Simulation summary

Within PBEsol + transition-state theory with r²SCAN vibrations, Al_Zr–V_Zr defect complex in Zr₃Al (space group #221) (remark: the same calculation in r2SCAN missed its lab check on diffusion in compounds) is found to have a log10(D_defect / cm² s⁻¹) at 300 °C of -11.3. Within HSE06 hybrid DFT, a Ta interstitial in 2H-MoS₂ is found to have a r_min(Ta–S), charge state q = +3 of 2.46 Å, a r_min(Ta–S), charge state q = +2 of 2.48 Å, a r_min(Ta–S), charge state q = +1 of 2.46 Å and a r_min(Ta–S), charge state q = -1 of 2.24 Å. Within r²SCAN+SOC, SrMg₂Pd (space group #63) (geometry optimized at the r²SCAN level, axis convention a < c < b) is found to have a ρ₀λ product along a (constant mean free path approximation) of 15.3 ×10⁻¹⁶ Ω m², a ρ₀λ product along b (constant mean free path approximation) of 25.8 ×10⁻¹⁶ Ω m², a resistivity–mean free path product for transport along c, constant-λ approximation of 11.9 ×10⁻¹⁶ Ω m² and a ratio λ/⟨σ⟩ of mean free path to direction-averaged conductivity (constant λ) of 15.9 ×10⁻¹⁶ Ω m². Within r²SCAN+rVV10, germanium-doped zinc blende AlN, 6.25% of cation sites, with vacancy compensation on 2.08% of cation sites (zero external stress, random alloy modelled by one Al₄₄Ge₃N₄₈ SQS) (remark: not checked against measurements) is found to have an a-axis lattice parameter of 4.371 Å. Within transition-state theory on rev-vdW-DF2//r²SCAN+rVV10, the reaction Hf(NMe2)4 → C8H23HfN4* + H* (by C-H scission; Hf(NMe2)4 = tetrakis(dimethylamido)hafnium) at a full inhibitor layer of acetylacetone (enol) (bound by Hacac → C5H7O2* + ½ H2; 2.5 per nm²), less one molecule per cell, on clean Ru(0001) surface (10 Pa gas pressure, 1.57 nm² cell) (remark: not checked against measurements; with estimated vibrations) is found to have a base-10 logarithm of the unimolecular rate constant from the adsorbed state in s⁻¹ at 250 °C of 4.9. Within LAK with a full core hole on r²SCAN geometries, an O atom (neighbours In at 2.08 Å (which has 5 O), In at 2.11 Å (5 O), In at 2.28 Å (6 O), In at 2.49 Å (6 O)) in amorphous indium zinc oxide with an atomic In:Zn ratio of 1:1 (quenched, defect-free, sample ID 1, 1 eV broadening applied, energy calibrant: measured ZnO peak) (remark: not checked against measurements; a learned potential made the glass) is found to have an O K-edge absorption cross section at the 1st of 4 peaks of 0.89 Mb, an O K-edge absorption cross section at the 2nd of 4 peaks of 0.70 Mb, an O K-edge XANES peak cross-section (peak 3 of 4) of 0.68 Mb and an O K-edge NEXAFS peak height (absolute cross section, 4th of 4 peaks) of 0.68 Mb. the gas-phase reaction Pt(CH₂CHCH₂)₂ + HCl → Pt(CH₂CHCH₂)Cl + CH₃CHCH₂ was studied in transition-state theory with Eckart tunneling on ωB97M-V//ωB97X-D3(BJ) (remark: this method missed its lab check on rates; a lower saddle may exist), where its log10 of the per-collision reaction probability at 100 °C in the high-pressure limit equals -14.2, its log10 of the per-collision reaction probability at 200 °C in the high-pressure limit equals -12.0, its log10 of the per-collision reaction probability at 300 °C in the high-pressure limit equals -10.5 and its log10 of the per-collision reaction probability at 400 °C in the high-pressure limit equals -9.5. gaseous Si(OH) (name: hydroxosilicon) was studied in binary-encounter-Bethe (BEB) theory on Hartree-Fock orbitals with an ωB97M-V threshold (remark: not checked against measurements), where its total cross section for ionization by electron impact at 8 eV equals 0.315 Å², its total cross section for ionization by electron impact at 10 eV equals 0.809 Å², its total cross section for ionization by electron impact at 12 eV equals 1.27 Å², its total cross section for ionization by electron impact at 15 eV equals 2.02 Å², its total cross section for ionization by electron impact at 20 eV equals 3.18 Å² and its total cross section for ionization by electron impact at 30 eV equals 4.64 Å². Within HSE06 hybrid DFT, substitutional Mg on the Si site in 4H-SiC (space group #186) (ground-state configuration in each charge state) (remark: not checked against measurements) is found to have a change in defect formation energy at -1.5% volumetric strain under hydrostatic deformation, charge state -1, Fermi level at the VBM of 170 meV, a change in defect formation energy at +1.5% volumetric strain under hydrostatic deformation, charge state -1, Fermi level at the VBM of -169 meV, a formation enthalpy change of the defect in charge state -1 with -2% equibiaxial strain in the (001) plane, Fermi energy at the valence-band edge of 279 meV, a formation enthalpy change of the defect in charge state -1 with +2% equibiaxial strain in the (001) plane, Fermi energy at the valence-band edge of -503 meV, an E_form(ε = -1%) − E_form(ε = 0), uniaxial σ ∥ [100], q = -1, EF = EV, lowest-energy orientation of -18 meV and an E_form(ε = +1%) − E_form(ε = 0), uniaxial σ ∥ [100], q = -1, EF = EV, lowest-energy orientation of -149 meV. The etch step *Ga + *OH + HCl(g) + H2O(g) → *Ga-Cl + H2O(g) + H2O(g) (HCl turning OH into H2O, with H2O as the proton's relay, with its Cl going to Ga) on OH-covered amorphous InGaZnO₄ (6.9 nm⁻²) (1.16 nm² slab cell) was studied in rev-vdW-DF2//r²SCAN+rVV10 (remark: not checked against measurements; no saddle was found; one patch of a glass that a learned potential made; the barrier from the intact adsorbed state is unknown; the surface is metastable, as it has a lower form), where its effective barrier including desorption, defined as the largest rise from any state to a later state equals 0.99 eV. The reaction Si-H* + PH2(tBu) → Si-PH2* + isobutane (PH2(tBu) = (tert-butyl)phosphine) on Si(110), with one H on each top Si atom (1.25 nm² cell, gas at 10 Pa) was studied in transition-state theory on r²SCAN+rVV10 (remark: this method missed its lab check on sticking probabilities; from a constrained structure, not a true saddle; with estimated vibrations), where its log10 A (s⁻¹), reaction from the adsorbed state, 250 °C equals 11.7 and its base-10 logarithm of the unimolecular rate constant from the adsorbed state in s⁻¹ at 250 °C equals -21.9. the reaction Ru(CH3NC(CH3)NCH2)(Me-amd)(CO)2* → Ru(Me-amd)(CO)2* + CH3NC(CH3)NCH2* on Ru/Si-terminated CsCl-type RuSi(110) (Me-amd: N,N'-dimethylacetamidinate) was studied in RPBE//rev-vdW-DF2 (remark: this method puts whole depositions too far uphill), where its energy of reaction with all species adsorbed separately equals -1.21 eV. Within GGA-PBEsol, Gd,F-codoped polar orthorhombic ZrO₂ (Pca2₁) with Gd on 12.5% of cation sites and F on 6.25% of anion sites (zero external stress, one Zr₂₈Gd₄O₆₀F₄ SQS supercell, one domain, index 1 for the long axis and 3 for the polar axis, pointing along P relative to fluorite) (remark: not checked against measurements) is found to have a d33 of -2.3 pm/V, a d31 of -2.0 pm/V, a d32 of -2.3 pm/V, a d15 of -2.4 pm/V, a d24 of 9.5 pm/V and a d33,f (clamped film, along c) of -3.82 pm/V. Within r2SCAN meta-GGA, oxygen vacancy near the interface of (0001)-oriented Al₀.₂₅Ga₀.₇₅N with Al₂O₃ (interface 2, Al₀.₂₅Ga₀.₇₅N (0001̄) (N face)/amorphous Al₂O₃, d = 3.2 Å into the Al₂O₃, site bonded to 3 Al atoms, Fermi level at the VBM of Al₀.₂₅Ga₀.₇₅N, against O₂ molecules) (remark: one site in one model; includes a wider rearrangement of the stack; not converged with the cell's size; a lower structure may be missing; not checked against measurements) is found to have an E_f (q = +2) of 1.74 eV. Within LAK + defect scattering theory, a Lu-on-Al antisite defect in Al₃Lu (space group #221) (remark: not checked against measurements) is found to have a residual resistivity per atomic percent in the dilute limit of 15.8 μΩ cm per at.%. the gas-phase dissociation Ru(allyl)Cl(CO)3 → Ru(allyl)(CO)3 + Cl was studied in ωB97M-V//ωB97X-D3(BJ) (remark: not checked against measurements), where its bond dissociation energy at 0 K equals 3.53 eV. the gas-phase reaction SCl2 → SCl + Cl was studied in ωB97M-V//PBE0-D3(BJ) (remark: not checked against measurements), where its enthalpy of bond dissociation at 298 K equals 257.5 kJ mol⁻¹, its reaction Gibbs free energy at 298 K and 1 bar equals 222 kJ mol⁻¹, its reaction Gibbs free energy at 500 K and 1 bar equals 197 kJ mol⁻¹ and its reaction Gibbs free energy at 700 K and 1 bar equals 172 kJ mol⁻¹. An O atom (bonded to 4 Zn; 3.58 Å from the defect) at interstitial H (charge +1; as a hydroxyl; nearest metals Zn at 2.5 Å, Zn at 2.5 Å, Zn at 2.5 Å, Zn at 2.6 Å and Zn at 2.7 Å) in amorphous In-Zn oxide (In:Zn = 1:3) was studied in HSE06 on r²SCAN geometries (remark: such values missed their lab check; a learned potential made the glass), where its ¹⁷O quadrupolar coupling constant C_Q equals 2.74 MHz. Within PBE0-D3(BJ)//ωB97X-D3(BJ), the gas-phase EI fragmentation pathway PH₂F + e⁻ → PH₂ + F⁺ + 2e⁻ (remark: not checked against measurements) is found to have a minimum energy thermochemically required for the reaction at 0 K of 22.01 eV. A H interstitial in Ge (spin magnetic moments of 1 and 0 μB in charge states 0 and -1, respectively, metastable in charge state 0) was studied in HISS (remark: one charge is never the lowest (negative U); such values missed their lab check), where its classical (Franck-Condon) emission energy for radiative electron capture at charge 0 equals 0.61 eV, its vertical photoionization energy for electron emission from charge state -1 equals 0.98 eV, its vertical transition energy for radiative hole capture, initial charge state -1 equals 0.08 eV and its vertical photoionization energy for hole emission from charge state 0 equals 0.45 eV. An O atom (bonded to C, and to Zr of the surface; accepting an H bond from O) of intact adsorbed hexafluoroacetylacetone (enol) on pristine (1̄11) facet of m-ZrO₂ (adsorption density 0.75 nm⁻²) was studied in PBEsol ΔSCF on r²SCAN+rVV10 geometries (remark: not checked against measurements; at best metastable, as a reacted form is lower), where its core-level O 1s binding-energy shift (relative to O bonded to C in gaseous Hhfac) equals -2.38 eV. Within r²SCAN+rVV10//rev-vdW-DF2, the reaction MoCp2Cl* → MoCpCl* + (Cp)* on Mo(110) (remark: this method puts whole depositions too far uphill) is found to have an energy of reaction with all species adsorbed separately of -0.45 eV. A surface Al atom (bonded to 5 O; 1.4 Å below the adsorbate-free surface's top heavy atom) beside the adsorbed product of the step O-MoF5* + H2O → O-MoF4(OH)* + HF (earlier: MoF6 binds at O-H and loses F as HF) on hydroxyl-terminated α-Al₂O₃(0001) at a bridging OH coverage of 15.3 nm⁻² (adsorption density 0.73 nm⁻²) was studied in HSE06 ΔSCF on r²SCAN+rVV10 geometries (remark: its lab check passed, but had no case like this; its calibration, in a metal, may not carry over; the product may have lower forms), where its BE(Al 2p3/2) relative to E_vac of the surface prior to adsorption (single-line experimental calibration) equals 77.98 eV. Within ωB97X-D3(BJ), gaseous BMe2(OSiH3)⁺ (doublet, cation of: dimethyl(siloxy)borane) is found to have a maximum Hirshfeld spin on an individual methyl ligand of 0.38 and a Hirshfeld spin population on the siloxo ligand of 0.18.